DFT results

Q: What does PBEsol give for a neutral Se-site vacancy in scandium monoselenide (ScSe) (P6₃/mmc) (36 atoms/cell)?
A: The average displacement of first-nearest-neighbor atoms away from the defect site is -0.023 Å and the max. displacement of host atoms is 0.031 Å.

Q: What does r2SCAN give for a neutral Ti-site vacancy (next to 12 Fe and 4 Ti) in Fe8 Pt1 Ti3 (P3m1) (36 atoms/cell) (remark: doubtful)?
A: The DOS within ~0.4 eV of E_F is 0.735 states/eV per atom, the spin polarisation near the Fermi level is -42.57 %, the total magnetic moment per cell is 49.5 μB and the largest on-site spin moment is 2.703 μB.

Q: What does r2SCAN give for the (110) surface of Mo1 V3 (Cmcm) (4.9 Å thin film)?
A: The mean nearest-neighbor separation is 2.281 Å, the z_max − z_min of the slab's atomic positions is 3.399 Å and the minimum nearest-neighbour distance is 2.233 Å.

Task: estimate the HSE06 result for the (001) surface of Ca4 Ir1 (I4₁/amd) (6.1 Å thin film) (remark: doubtful: it includes the strain energy of another functional's geometry).
Answer: surface formation energy 0.49 J m⁻²